Calculations on vanadium in an interstitial position in c-Si (charge 0, spin 5/2, about Td symmetry, nucleus: Si with 4 Si at 2.31 to 2.35 Å, 4.8 Å from the atom with the most spin, mean of 4 alike) with PBEsol on HSE06 geometries (remark: the ground state is unsure) yield a net spin on the atom (in its Voronoi cell) of 0.031 electrons. With ωB97M-V//ωB97X-D3(BJ), we obtain for the gas-phase dissociation Zr(NH2)2(NMe2)⁺ → Zr(NH2)2⁺ + NMe2 (remark: not checked against measurements) a dissociation energy at 0 K of 4.43 eV. Calculations on a C atom (in C3H9O3Si; bonded to 3 H and O; one of 3 alike) of the adsorbed product of the step O-H* + SiPh(OMe)3 → O-Si(OMe)3* + C6H6 on (101)-oriented α-cristobalite SiO₂ with a single-silanol surface concentration of 4.9 × 10¹⁴ cm⁻² (surface coverage 0.61 nm⁻²) with PBEsol ΔSCF on r2SCAN+rVV10 geometries (remark: its lab check passed, but had no case like this; the product may have lower forms) yield a core-level C 1s binding energy (from the vacuum level of the adsorbate-free surface, calibrated to one measured line) of 292.32 eV. Calculations on an unsupported 12-cation-layer (101) slab cleaved from ferroelectric o-HfO₂ (Pca21) (uncapped clean surfaces, c-axis polar) with one-shot HSE06 on r2SCAN+rVV10 orbitals and geometries (remark: not checked against measurements; includes the effect of the field from its faces' net charge; it may have no barrier to the lower form; only metastable) yield an excess energy per surface area (mean of both faces, relative to the crystal) of 2.052 J/m² and an energy relative to the bulk monoclinic (P21/c) phase of 460.4 meV per cation. With harmonic transition-state theory on r2SCAN+rVV10//rev-vdW-DF2, we obtain for the reaction Ti(CH3CH(CH3)O)3N* → Ti(CH3CH(CH3)O)2N* + CH3CH(CH3)O* on N/Ti-terminated TiN(100) (remark: the same calculation in rev-vdW-DF2 missed its lab check on barriers) a log10 of the forward rate constant in s⁻¹ (200 °C) of 0.2, a log10 of the forward rate constant in s⁻¹ (300 °C) of 2.4, a log10 of the forward rate constant in s⁻¹ (400 °C) of 4.0 and a log10 of the backward rate constant in s⁻¹ (300 °C, per site at unit coverages) of 8.1. With HSE06 (relaxed in HSE06), we obtain for H_O (one H on an O site) in amorphous In-Ga-Zn oxide with In:Ga:Zn = 2:1:2 (site average, E_F at the conduction-band edge, referenced to ½O₂ and ½H₂) (remark: a learned potential made the glass; not checked against measurements; some of its traps are shallow in r2SCAN, and may ionise in a larger cell) a formation energy (charge -1) of 4.54 eV. With r2SCAN-D4//ωB97X-D3(BJ), we obtain for the gas-phase DEA reaction TiF₄(OH₂) + e⁻ → TiF₃(OH₂) + F⁻ (remark: not checked against measurements) a thermochemical threshold energy at 0 K of 2.61 eV. Calculations on polar orthorhombic HfO₂ (space group 29) with cation-site Ca at 3.12% and compensating O vacancies on 1.56% of the O sublattice ((001)-oriented film at 0% epitaxial strain, biaxial, one Hf₃₁CaO₆₃ special quasirandom structure, uniform switching in which polar layers become spacers and vice versa) with PBEsol (remark: not checked against measurements) yield a switching barrier of 47.0 meV per formula unit, an energy of the reversed state relative to the start, with the dopants left in place of 18.1 meV per formula unit and a spontaneous polarization (half the charge switched along c) of 50.4 μC/cm².